Simulation summary

At the DFT-r2SCAN level, Zn$_{2}$BaSiGeO$_{7}$ (P2$_{1}$/m) shows a density of 4.553 g/cm^3, a mean distance to the closest neighbouring atom of 1.804 Å, an a of 7.630 Å, a length of lattice vector b of 6.664 Å, a lattice parameter c of 7.737 Å and a cell angle beta (conventional cell) of 116.9 deg.
According to MGGAC, Sr$_\text{Ca}$ in a sheet of CaHI (Sr doping level: 25%) has a theoretical widest gap in the density of states around E$_{F}$ of 4.821 eV and a theoretical occupied-unoccupied gap of 4.821 eV.